Computed values

Ag4Cd2SnGeS8 (Pm) (P = 4.5 GPa) was studied in PBEsol, where its electron effective mass equals 0.11 mₑ. ordered GaSe0.75S0.25 (P6_3mc) was studied in rev-vdW-DF2, where its electron effective mass equals 0.13 mₑ. MnTiF6 (R-3) was studied in SCAN (remark: doubtful), where its electron effective mass equals 4.66 mₑ. C34H20F4O2 (P-1) (P = 1.5 GPa) was studied in r2SCAN+rVV10 (remark: doubtful), where its electron effective mass equals 2.16 mₑ. PbMg2ZnTe4 (Pmm2) was studied in MS1, where its electron effective mass equals 0.56 mₑ. Within r²SCAN, Ca3V2O8 (C2/m) is found to have an electron effective mass of 2.11 mₑ. AgZn2ScSe4 (Pm) was studied in vdW-DF-C09, where its electron effective mass equals 0.32 mₑ. Within GLLB-SC, zircon-type HfSiO4 (under uniaxial strain of +0.5% in the [001] direction) (remark: doubtful: the result may have an error that comes from the set-up or the analysis) is found to have an electron effective mass of 2.02 mₑ. SrO2 (Pnma) (ε_biax = +1.5% in the (010) plane) was studied in HLE17 (remark: doubtful: the k-points may have missed a band edge, or a crossing of bands), where its electron effective mass equals 1.39 mₑ. Within PBEsol+D3, S (P-1) (at 1 GPa) (remark: doubtful) is found to have an electron effective mass of 0.99 mₑ. Within TPSS, BaPbHgO2Cl2 (Cm) (same cell size and shape as BaPbHgO2Br2) is found to have an electron effective mass of 0.89 mₑ. Within r2SCAN+D3(BJ), Al2Se5 (C2/m) (at 3 GPa) is found to have an electron effective mass of 0.26 mₑ. Within LDA, C9H8ClNO3 (P-1) (P = 6 GPa) is found to have an electron effective mass of 2.10 mₑ. Within PBEsol+D3(BJ), C12H30I4N2 (C2/m) (remark: doubtful) is found to have an electron effective mass of 2.26 mₑ. Within TASK, HfGeN2O (Cc) (biaxially strained by -1.5% in the (001) plane, cell otherwise fixed) is found to have an electron effective mass of 1.89 mₑ. YScTl2Te4 (P2/m) was studied in MS1 (remark: doubtful), where its electron effective mass equals 0.68 mₑ. Within mBJ, Zn2LuSbO6 (C2/m) is found to have an electron effective mass of 0.37 mₑ. C22H24S2 (P-1) was studied in mBEEF (remark: doubtful: the result may owe much to the strain of another method's geometry), where its electron effective mass equals 5.01 mₑ. C2H6Cl5TaSe (Cmc2_1) was studied in rVV10 (remark: doubtful), where its electron effective mass equals 4.29 mₑ. NaSrSbCl6 (P312) (same cell size and shape as NaCaSbCl6) was studied in LDA (remark: doubtful), where its electron effective mass equals 1.87 mₑ. Within r²SCAN, CaNb2O6 (C2/m) is found to have an electron effective mass of 1.22 mₑ. ordered In0.4Ga0.6P (Imm2) (ε_biax = -1.6% in the (100) plane) was studied in PBEsol, where its electron effective mass equals 0.37 mₑ. Within HSE06+D3, C28H24N2O4Te4 (P-1) is found to have an electron effective mass of 0.85 mₑ. Within GAM, C6Cl4O2 (P2_1/c) (remark: doubtful) is found to have an electron effective mass of 5.09 mₑ.